First-principles data

4H-SnS$_{2}$ in P6$_{3}$mc, no. 186 by PET-MAD-S 1.6+D3(BJ) (machine-learned potential) => E$_{f}$ -0.60 eV/atom; vs measured: SnS2 (P-3m1): formation enthalpy -153.5 kJ/mol (298 K)